Calculated properties

At the HISS level, the N-decorated V_O near the interface between amorphous HfO2 and monolayer WS2 (1.1 Å into the amorphous HfO2 from interface 1) (remark: one site in one model; a metastable level in HSE06; the defect moves or rebonds away from this site; the same calculation in HSE06 missed its lab check) shows an E(+3/+2) − Ev, 1L-WS2 of 0.41 eV and an E(+2/+1) − Ev, 1L-WS2 of 0.35 eV.